| crystal | space group | case | theory | remark | result |
|---|---|---|---|---|---|
| Ca2Zn7Al | P-4m2 | Ca-site Sc (ScCa), 1 in 8 | hybrid DFT (HSE06) | - | ΔE_sub 0.09 eV |
| Ca2Au4Ga3Sn | P-4m2 | neutral antisite Sn on the Ga sublattice (SnGa) (4-fold site), 30-atom cell | EV93 | - | density of states within about 0.4 eV of the Fermi energy 0.397 states/eV per atom |
| (101)-oriented Zr3RuFe2 surface | P4/mmm | 9.0 Å film | PBEsol+DMFT | - | theoretical band gap 0.00 eV |
| Sc2InF7 | Cmmm | Zr substituting for Sc, 1 in 8 | hybrid DFT (HSE06) | - | theoretical widest gap in the density of states around E_F 3.646 eV; theoretical energy of the lowest unoccupied state relative to the highest occupied state 1.213 eV; net spin magnetization integrated over the cell 1 Bohr magnetons; maximum site-projected spin moment 0.521 Bohr magnetons |
| Ba2MgAl2As4 | P-1 | Mg-site Na (NaMg), 1 in 4 | DFT-PBEsol | - | ΔE_sub 0.65 eV |
| AuHgS | C2/m | - | DFT (LDA) | doubtful | directionally averaged hole effective mass (harmonic mean) 0.424 m₀ |
| NbO | Pm-3m | Nb-site Al (AlNb), 1 in 12 | DFT (r2SCAN) | - | ΔE_sub 0.89 eV |
| TiMoS2Se2 | P3m1 | neutral vacancy on the Mo sublattice (VMo), 24-atom cell | EV93 | doubtful: the cell, or its vacuum, may be too small for this result | density of states within about 0.4 eV of the Fermi energy 0.449 states/eV per atom |
| NbMo3Se6Te2 | P1 | - | rev-vdW-DF2 | - | density of states within about 0.4 eV of the Fermi energy 0.332 states/eV per atom |
| Pt4Cu5 | I4/mmm | (001) surface, 7.6 Å film | GAM | doubtful: it includes the strain energy of another functional's geometry | surface energy per unit area 1.58 J/m2 |
| MgEr2 | I4/mmm | (001) surface, 6.6 Å film | MACE-MPA-0 (machine-learned potential) | - | surface energy per unit area 1.21 J/m2 |
| Cs2Li3GaO4 | Ibam | Li-site Na (NaLi) (site 2 of 2), 1 in 12 | SG4 | - | ΔE_sub 1.19 eV |